{"formula": "YInBi₂", "sg": "P2₁/m, no. 11", "xc": "r2SCAN+rVV10", "density [g/cm³]": 8.90, "cohesive energy [eV/atom]": 3.57, "states at Fermi level [per eV per atom]": 0.235}
{"formula": "Cs₂Cd₂InAlTe₆", "sg": "C2/c, no. 15", "xc": "DFT (r2SCAN)", "density [g/cm³]": 4.82, "energy above competing phases [meV/atom]": -1, "cohesive energy [eV/atom]": 2.77}
{"formula": "LaAuAl₃", "sg": "I4mm, no. 107", "xc": "DFT (r2SCAN)", "density [g/cm³]": 6.64, "energy above competing phases [meV/atom]": -49, "cohesive energy [eV/atom]": 4.35, "states at Fermi level [per eV per atom]": 0.24}
{"formula": "ZnPtO₂", "sg": "P4₂/mmc, no. 131", "xc": "DFT (r2SCAN)", "density [g/cm³]": 9.77, "energy above competing phases [meV/atom]": 98, "cohesive energy [eV/atom]": 4.16}
{"formula": "Bi₄Te₂S", "sg": "R3̄m, no. 166", "measured": "density 8.3 g/cm³ (joseite B, natural mineral)", "xc": "optB86b-vdW", "density [g/cm³]": 8.20, "energy above competing phases [meV/atom]": 7, "states at Fermi level [per eV per atom]": 0.03}
{"formula": "Mg6Ga2N", "sg": "P4/mbm", "case": "no spin", "xc": "DFT (r2SCAN)", "density [g/cm³]": 3.18, "cohesive energy [eV/atom]": 2.62, "states at Fermi level [per eV per atom]": 0.277}
{"formula": "Li₂H", "sg": "Pbcn, no. 60", "xc": "r2SCAN+rVV10", "density [g/cm³]": 0.70, "energy above competing phases [meV/atom]": 143, "cohesive energy [eV/atom]": 2.04, "states at Fermi level [per eV per atom]": 0.18}
{"formula": "Ba₂Mg₃F₁₀", "sg": "C2/m, no. 12", "xc": "DFT (r2SCAN)", "density [g/cm³]": 4.51, "energy above competing phases [meV/atom]": -3, "cohesive energy [eV/atom]": 5.19}
{"formula": "Bi₂SbS₃", "sg": "P3̄m1, no. 164", "xc": "vdW-DF-cx", "density [g/cm³]": 6.68, "energy above competing phases [meV/atom]": 31, "states at Fermi level [per eV per atom]": 0.08}
{"formula": "Mg₁₁CdO₁₂", "sg": "P3̄m1, no. 164", "xc": "hybrid DFT (HSE06)", "density [g/cm³]": 4.13, "energy above competing phases [meV/atom]": 19}
{"formula": "Al₈Ti₃N₁₂", "sg": "P31m, no. 157", "xc": "DFT (r2SCAN)", "density [g/cm³]": 3.55, "energy above competing phases [meV/atom]": 134, "cohesive energy [eV/atom]": 5.88}
{"formula": "chalcopyrite MgGeAs₂", "xc": "DFT (r2SCAN)", "density [g/cm³]": 4.16, "energy above competing phases [meV/atom]": 8, "cohesive energy [eV/atom]": 3.19}
{"formula": "Ge₄Te₃Se", "sg": "R3m, no. 160", "xc": "r2SCAN+rVV10", "density [g/cm³]": 5.98, "energy above competing phases [meV/atom]": 45, "cohesive energy [eV/atom]": 3.37}
{"formula": "HfMo₆S₈", "sg": "P1̄, no. 2", "xc": "DFT (r2SCAN)", "density [g/cm³]": 5.87, "cohesive energy [eV/atom]": 5.23}
{"formula": "InGaSiSe₂", "sg": "P3m1, no. 156", "xc": "r2SCAN+rVV10", "density [g/cm³]": 4.83, "energy above competing phases [meV/atom]": 16, "cohesive energy [eV/atom]": 3.70}
{"formula": "BiAuO2", "sg": "Pnma", "xc": "DFT (r2SCAN)", "density [g/cm³]": 10.73, "energy above competing phases [meV/atom]": 62, "cohesive energy [eV/atom]": 3.62}
{"formula": "MgO", "sg": "F-43m", "measured": "MgO (periclase, cubic, Fm-3m): density 3.6 g/cm³; MgO (phase not stated): cohesive energy 5.2 eV per atom (heat of atomization, solid oxide)", "xc": "DFT (r2SCAN)", "density [g/cm³]": 2.82, "energy above competing phases [meV/atom]": 151, "cohesive energy [eV/atom]": 5.10}
{"formula": "Ni₂InGa", "sg": "Pmm2, no. 25", "xc": "DFT (r2SCAN)", "density [g/cm³]": 8.06, "energy above competing phases [meV/atom]": 47, "cohesive energy [eV/atom]": 3.89, "states at Fermi level [per eV per atom]": 0.37}
{"formula": "OsIr₇Al₈", "sg": "Pm3̄m, no. 221", "xc": "DFT (PBEsol)", "density [g/cm³]": 13.64, "energy above competing phases [meV/atom]": -4, "states at Fermi level [per eV per atom]": 0.11}
{"formula": "SnSF", "sg": "P2₁3, no. 198", "xc": "DFT (r2SCAN)", "density [g/cm³]": 4.90, "energy above competing phases [meV/atom]": 245, "cohesive energy [eV/atom]": 3.54, "states at Fermi level [per eV per atom]": 0.37}
{"formula": "Cs₄Cu₆O₅", "sg": "P6̄2c, no. 190", "xc": "r2SCAN+U", "density [g/cm³]": 5.11, "energy above competing phases [meV/atom]": 34}
{"formula": "K₃TaSeS₃", "sg": "R3c, no. 161", "xc": "r2SCAN+rVV10", "density [g/cm³]": 3.34, "cohesive energy [eV/atom]": 4.31}
{"formula": "Li₂CuP", "sg": "F4̄3m, no. 216", "xc": "r2SCAN+rVV10", "density [g/cm³]": 3.84, "energy above competing phases [meV/atom]": 70, "cohesive energy [eV/atom]": 3.28}
{"formula": "AlTiTe", "sg": "P4/nmm", "xc": "optB86b-vdW", "density [g/cm³]": 5.67, "energy above competing phases [meV/atom]": 135, "states at Fermi level [per eV per atom]": 0.60}
{"formula": "ZrBeSi", "sg": "P6₃/mmc, no. 194", "measured": "density 4.95 g/cm³ (filled NiAs type, X-ray diffraction)", "xc": "DFT (r2SCAN)", "density [g/cm³]": 4.89, "energy above competing phases [meV/atom]": -106, "cohesive energy [eV/atom]": 5.50, "states at Fermi level [per eV per atom]": 0.14}
{"formula": "Ba3Dy2Ag2O5Te2", "sg": "I4/mmm", "xc": "r2SCAN+rVV10", "density [g/cm³]": 7.28, "energy above competing phases [meV/atom]": 27}
{"formula": "Y3GeSe2", "sg": "Immm", "xc": "r2SCAN+rVV10", "density [g/cm³]": 5.65, "energy above competing phases [meV/atom]": -8, "cohesive energy [eV/atom]": 5.59, "states at Fermi level [per eV per atom]": 0.27}
{"formula": "ZnSc2S4", "sg": "Fd-3m", "xc": "DFT (r2SCAN)", "density [g/cm³]": 3.26, "energy above competing phases [meV/atom]": 3, "cohesive energy [eV/atom]": 4.90}
{"formula": "AlAsS", "sg": "P2₁3, no. 198", "xc": "r2SCAN+rVV10", "density [g/cm³]": 4.09, "energy above competing phases [meV/atom]": 202, "cohesive energy [eV/atom]": 3.93}
{"formula": "Mg2Hf2Te4IBr3", "sg": "P-3m1", "xc": "r2SCAN+rVV10", "density [g/cm³]": 5.85, "energy above competing phases [meV/atom]": 15, "cohesive energy [eV/atom]": 4.01}
{"formula": "ZrTi₂Nb₂In", "sg": "P4mm, no. 99", "xc": "DFT (r2SCAN)", "density [g/cm³]": 6.99, "energy above competing phases [meV/atom]": 78, "cohesive energy [eV/atom]": 5.13, "states at Fermi level [per eV per atom]": 0.95}
{"formula": "AlGe₂Si₂As", "sg": "P3m1, no. 156", "xc": "DFT (r2SCAN)", "density [g/cm³]": 3.84, "energy above competing phases [meV/atom]": 36, "cohesive energy [eV/atom]": 4.10}